GaN(0001) (0.75 ML OH and 0.25 ML H2O filling the Ga top sites) + 1.0 HCl adsorbed per nm², 1.05 nm² surface cell | r2SCAN+rVV10 (remark: from a provisional projection; the polar slab has an unscreened field; the starting surface has a lower form) | mean Cl-Ga ICOHP (added Cl bonded to 1 Ga) -6.35 eV | mean Cl-Ga bond order ICOBI (added Cl bonded to 1 Ga) 0.78
hydroxylated β-Ga2O3(010) slab with terminal and bridging OH densities of 5.8 and 5.8 nm⁻², respectively, plus 5.8 adsorbed HCl per nm², 1.37 nm² surface cell | r2SCAN+rVV10 (remark: a rebuilt layer, which a real surface needn't reach; from a provisional projection) | mean Cl-Ga ICOHP (added Cl bonded to 1 Ga) -5.38 eV | mean Cl-Ga bond order ICOBI (added Cl bonded to 1 Ga) 0.66